First-principles data

At the r2SCAN+U level, KCuMnF6 in C2/c shows a magnetic moment of 0.00 μB/atom.
According to r2SCAN+rVV10, rhombohedral Cd2Pt3S6Tl2 in No. 166 has a magnetic moment of 0.00 μB/atom.
According to DFT-r2SCAN, triclinic Cr2H13Li4 in No. 1 has a magnetic moment of 0.00 μB/atom.
At the DFT-r2SCAN level, orthorhombic LiNa3 in No. 65 shows a magnetic moment of 0.00 μB/atom.
According to DFT-r2SCAN, hexagonal CGe3U5 in No. 193 (remark: the magnetic order is undecided) has a magnetic moment of 1.55 μB/atom.
According to DFT-r2SCAN, triclinic F12Hg3Na2 in No. 2 (remark: the magnetic order is undecided) has a magnetic moment of 0.00 μB/atom.
At the DFT-PBE level, hexagonal Br3CoCs in No. 194 shows a magnetic moment of 0.60 μB/atom.
According to r2SCAN+rVV10, rhombohedral Ac3S3Sn in No. 155 has a magnetic moment of 0.00 μB/atom.